Calculated properties

Formula & Case & Theory & Remark & Energy of the final state relative to the neutral site alone and an isolated H atom [eV] \\
\hline
an O vacancy near the interface of SiO2 on the polar faces of Al0.25Ga0.75N & 5.9 Å into the amorphous SiO2 from interface 1, the metal face, (0001), of Al0.25Ga0.75N against SiO2, total charge 0, reaction: among the atoms of Si-Si + a free H atom, a step that forms Si-H & r2SCAN+rVV10 & one path at one site in one model; not checked against measurements & -3.19 \\